{"compound": "intermediate minimum along the Sn-O bond cleavage of Sn(OH)-OSnOH (a model cluster of SnO) by HF with H3O⁺ in aqueous solution", "system": "3 further explicit waters, etchant at 1 mol/L, its parts already together, a path on which the metal first binds the new group; at this point: with the bond whole and a new group other than water on the metal", "method": "ωB97M-V/SMD//B3LYP-D4", "Sn-O Wiberg bond order (bond to the leaving group)": 0.44, "intrinsic atomic orbital charge on the central Sn [e]": 1.17, "intrinsic atomic orbital charge on the leaving O [e]": -0.85, "Sn-F Wiberg bond order (new bond)": 0.43}
{"compound": "corundum (Al2O3)", "system": "C–vacancy defect pair (C_O–Vac_O), spin magnetic moments of 0 and 1 μB in charge states +2 and +1, respectively, metastable in charge state +1", "method": "HISS", "remark": "it has rearranged away from the named sites; a lower electronic state was found; the carrier changes its orbital on the way; other motions may carry the capture; such barriers missed their lab check, and real ones can be far lower", "Marcus capture barrier (hole capture at charge +1) [eV]": 0.09}
{"compound": "low quartz (O2Si)", "system": "S–Na defect pair (S_O–Na_i), charge 0, spin 1/2, about C1 symmetry, nucleus: S with 2 Si at 2.06 to 2.24 Å and 1 Na at 2.69 Å, part of the defect, 2.24 Å from the atom with the most spin", "method": "DFT-HSE06", "remark": "the isotropic part lacks core polarization", "principal ³³S hyperfine value (smallest in size) [MHz]": 10.0, "principal ³³S hyperfine value (middle in size) [MHz]": 10.1, "principal ³³S hyperfine value (largest in size) [MHz]": 18.7}
{"compound": "gaseous In2(C4H7O3)2(Me)4 in the saturated vapor over solid In2(C4H7O3)2(Me)4 (C4H7O3 has SMILES COC(=O)C(C)[O-])", "system": "molecular crystal, space group P21", "method": "r2SCAN-D4//rev-vdW-DF2", "remark": "the same calculation in rev-vdW-DF2 missed its lab check on differences between like compounds; melting and decomposition are ignored; this method overstates metal-organics' vapor pressures, on average over tenfold", "mole fraction (at the temperature where the vapor pressure is 1 Torr)": 1}
{"compound": "Y at the Mo(110)/α-Al2O3(0001) coincidence interface with Al-terminated α-Al2O3", "system": "most compressed Mo site substituted (one solute per 0.77 nm²), 11:4 commensurate cells, misorientation 7.1°, Al2O3 strains 2.4% and -3.9%", "method": "DFT-r2SCAN", "remark": "not checked against measurements; an idealized interface, with no sites tried inside the Al2O3; the cell's two interfaces act on each other across the thin layer", "segregation energy from a substitutional site in bulk Mo (negative if bound) [eV]": -1.34}
{"compound": "Si DB (SiO2≡Si•) near the SiO2/strained Si0.75Ge0.25(110) interface (Si0.75Ge0.25 lattice-matched to Si)", "system": "1.4 Å into the amorphous SiO2 from interface 1, total charge 0, reaction: Si-H + HCl → Si-Cl + H2", "method": "DFT-r2SCAN", "remark": "one path at one site in one model; the products have a lower arrangement; only H's modes are counted; not checked against measurements", "zero-point correction to the forward barrier (with hydrogen) [eV]": -0.066, "zero-point correction to the forward barrier (with deuterium) [eV]": -0.047, "zero-point correction to the reverse barrier (with hydrogen) [eV]": -0.022, "zero-point correction to the reverse barrier (with deuterium) [eV]": -0.016, "zero-point correction to the reaction energy (with hydrogen) [eV]": -0.044, "zero-point correction to the reaction energy (with deuterium) [eV]": -0.031}
{"compound": "formation of neutral [Pd(C3H2O4)(H2O)2] plus H2O and H⁺ from the [Pd(C3H3O4)(H2O)3]⁺ cation in water", "system": "ligand, in any protonation state: malonate", "method": "r2SCAN-D4/SMD//B3LYP-D4 with 12 explicit outer waters", "remark": "the same calculation in ωB97M-V/SMD missed its lab check; the method's mean absolute error on like measurements is 2.6 log units", "pKa at 25 °C": -1.4}
{"compound": "an O vacancy near the interface of GeO2 on Ge(001)", "system": "5.1 Å into the amorphous GeO2 from interface 2, total charge 0, reaction: Ge-Ge + a free H atom → Ge• + H-Ge, or a bridge of H", "method": "RPBE", "remark": "one path at one site in one model; a doubtful saddle; may include a change elsewhere in the stack; no saddle lies above both ends; not checked against measurements", "reverse barrier [eV]": 2.20}